Simulation summary

hydroxylated α-Al$_2$O$_3$(0001) (15.3 bridging OH/nm²), band of the bend of OH bonded to two Al (the highest in wavenumber of 3 such; 5 modes per cell) at the reacting site before the step O-H* + MoF6 → O-MoF5* + HF, cell area 1.4 nm²
functional: r2SCAN+rVV10
remark: not checked against measurements
infrared intensity per cell for polarization perpendicular to the surface: 37 km/mol

an O vacancy near the interface of amorphous Al2O3 on amorphous InGa3Zn2O8, 3.1 Å into the amorphous Al2O3 from interface 2, at a site bonded to 3 Al
functional: DFT-HSE06
remark: one site in one model
net spin magnetic moment in charge state +2: 0.00 μB
shortest Al···Al separation across the vacancy, charge state +2: 2.97 Å

hydroxylated β-Ga$_2$O$_3$(010) bearing 5.8 terminal OH and 5.8 μ-OH per nm², band of the O-H stretch of hydrogen-bonded OH bonded to Ga (2 modes per cell), cell area 1.4 nm²
functional: DFT-PBEsol
remark: not checked against measurements
infrared intensity per cell for polarization perpendicular to the surface: 21 km/mol

Zr(NMe2)4 adsorbed on amorphous InGaZnO4 with 6.9 OH per nm², coverage 0.86 per nm², reacted: ZrC8H25N4 (with H from the surface, on Ga and O)
functional: ωB97M-V//r2SCAN+rVV10
remark: not checked against measurements; one small patch, and a learned potential made the glass; the surface is metastable, as it has a lower form; other products may be lower
reactive adsorption energy from the gas (negative if exothermic): -3.99 eV